DFT results

Compound & Case & Functional & Remark & q at E$_{F}$ of the electrode [e] & Bader charge transfer from defect to electrode, in electrons gained by the electrode & Bader charge of the F atom [e] \\
\hline
interstitial F in a stack of monoclinic HfO$_{2}$(010) sandwiched between TiN(001) electrodes & in monoclinic HfO$_{2}$, 9.2 Å from the outermost electrode plane at interface 1, 9.4×10¹³ cm⁻² & LAK & one site in one model; the defect moves or rebonds away from this site & -1 & -0.47 & -0.81 \\